* FeGa2Te4 (space group P-42m), -3.6% uniaxial strain along [001]: HSE06 hybrid DFT (remark: not the ground state) calculated bandgap 0.8 eV
* TlKGeCl5Br (space group Imm2, no. 44): rSCAN (remark: doubtful: it includes the strain energy of another functional's geometry) formation enthalpy -1.3 eV/atom
* CdMgO2 (space group R3m, no. 160), under 8 GPa: HSE06 hybrid DFT calculated bandgap 2.2 eV
* B4N2PAs (space group Pmm2, no. 25): PET-MAD-S 1.6 (machine-learned potential) formation enthalpy -0.1 eV/atom